1. OH-terminated α-cristobalite SiO2(101) with 4.9 single Si-OH groups per nm², loss peak (mostly the antisymmetric C-H stretch of CH3 bonded to Si) in the infrared difference spectrum (after less before, reacting groups only, field normal to the surface, 20 cm-1 line width) of the step O-SiMe3* + Si2Cl6 → O-Si(SiCl3)Cl2* + SiMe3Cl (earlier: SiMe3(NMe2) binds at O-H and loses NMe2 as HNMe2; SiCl3 = trichlorosilyl), simulation cell of 1.6 nm²: r2SCAN+rVV10 (remark: such values missed their lab check in r2SCAN+rVV10; the product may have lower forms) harmonic wavenumber 3097 cm-1